Computed values

A neutral vacant copper site (Va_Cu) (next to 4 As and 6 Cu) in SrCu4As2 [R-3m] (28 atoms per supercell) was studied in DFT-PBE, where its DOS within ~0.4 eV of E_F equals 0.240 states/eV per atom. Zinc replacing lithium (Zn_Li) in LiC6 [Cmmm] (1/4 substitution) was studied in DFT-PBEsol, where its substitution energy E_sub equals 3.25 eV.